Computed values

We ran HSE on the (101) surface of RhCu4Zn5 (P4/mmm) (5.8 Å film) and found that its E_vac − EF is 4.14 eV.
We ran optB86b-vdW on the (100) surface plane of YbNi2Si2 (I4/mmm) (7.8 Å film) and found that its E_vac − EF is 4.32 eV.
When the (010) surface plane of Ca2Mg3Au2Ga (Cm) (6.5 Å film) is calculated with HSE, the E_vac − EF is 3.28 eV.
When the (10-10) surface plane of Ti3Ir2Ge3 (P-62m) (6.1 Å film) is calculated with optB88-vdW, the E_vac − EF is 4.77 eV.
We ran PBEsol+SOC on the (100) surface of CoPd3 (I4/mmm) (3.8 Å film) and found that its E_vac − EF is 4.95 eV.
When the (11-20) surface plane of Y4SnC2Bi (P-6m2) (5.4 Å film) is calculated with HSE, the E_vac − EF is 2.67 eV.
We ran HSE on the (110) surface plane of Ti5Rh4Pd (P4/mmm) (8.2 Å film) and found that its E_vac − EF is 4.27 eV.
When a P dopant on a S site (P_S) in a sheet of Ta2S (1 in 8) is calculated with r²SCAN (remark: doubtful), the E_vac − EF is 4.03 eV.
We ran GGA-PBEsol on the (100) surface of HfWSi (Pnma) (13.8 Å film) and found that its E_vac − EF is 3.48 eV.
When the (100) surface of LuCu2Si2 (I4/mmm) (7.7 Å film) is calculated with rev-vdW-DF2, the E_vac − EF is 4.44 eV.
When the (110) surface of Ti4Ga5Sn (P4/m) (4.5 Å film) is calculated with HSE, the E_vac − EF is 3.65 eV.
When P substituting for S in a sheet of NbS2 (1 in 24) is calculated with GAM (remark: doubtful), the E_vac − EF is 5.37 eV.
When the (001) surface plane of HfPdSi (Pnma) (7.5 Å film) is calculated with GGA-PBEsol, the E_vac − EF is 4.00 eV.
We ran HISS on the (11-20) surface plane of Zr2Pd3NiAl2 (P3m1) (4.2 Å film) and found that its E_vac − EF is 4.31 eV.
When the (010) surface plane of Ta3W2C5 (Immm) (8.8 Å film) is calculated with r²SCAN, the E_vac − EF is 3.85 eV.
We ran LDA on the (100) surface plane of BaZn2AsSb (P4/nmm) (7.3 Å film) and found that its E_vac − EF is 3.89 eV.
We ran LDA on the (110) surface plane of MgSn2 (C2/m) (6.1 Å film) and found that its E_vac − EF is 4.05 eV.
We ran GGA-PBEsol on the (010) surface plane of Ga3Al2As3Sb2 (Cm) (6.2 Å film) and found that its E_vac − EF is 4.94 eV.
When a (110) thin film of In2Te (about 12 Å thick, with Au for the outermost In) is calculated with HISS (remark: doubtful), the E_vac − EF is 4.44 eV.
When the (11-20) surface plane of HfTiN (P3m1) (15.5 Å film) is calculated with r²SCAN, the E_vac − EF is 3.14 eV.
We ran HSEsol on a (100) film of Pd8Au3 (about 8 Å thick ({510} on the underlying cubic axes), with Ni for the outermost Pd) (remark: doubtful) and found that its E_vac − EF is 4.89 eV.
We ran LDA on the (10-10) surface plane of Zr2Ni4ZnAl (P-3m1) (7.0 Å film) and found that its E_vac − EF is 4.00 eV.
When the (100) surface plane of Nb6WPd (I4/mmm) (6.9 Å film) is calculated with HSE12, the E_vac − EF is 4.35 eV.
When the (101) surface of ZrCd (P4/nmm) (8.7 Å film) is calculated with GGA-PBEsol, the E_vac − EF is 3.77 eV.
When the (11-20) surface plane of SrMgAu2Ge2 (P-3m1) (11.1 Å film) is calculated with HSE, the E_vac − EF is 3.91 eV.
We ran LDA on the (110) surface plane of ScSbSe (P4/nmm) (8.0 Å film) and found that its E_vac − EF is 4.06 eV.
When the (110) surface of CuZn3Ga (Cmcm) (8.1 Å film) is calculated with TASK, the E_vac − EF is 4.05 eV.
When the (110) surface plane of Ca2YAg (P4mm) (5.2 Å film) is calculated with HSE, the E_vac − EF is 2.84 eV.
When the (100) surface plane of RhCoP (P4/nmm) (8.8 Å film) is calculated with HSE, the E_vac − EF is 4.94 eV.
We ran LDA on the (11-20) surface plane of La2Cu2GeSn (P-6m2) (6.6 Å film) and found that its E_vac − EF is 3.87 eV.
We ran r2SCAN+SOC on the (11-20) surface plane of Ru3Ir (P-6m2) (8.1 Å film) and found that its E_vac − EF is 4.54 eV.
When the (100) surface plane of Mn2ZrWO8 (Cmmm) (9.7 Å film) is calculated with optB88-vdW (remark: not the ground state), the E_vac − EF is 5.73 eV.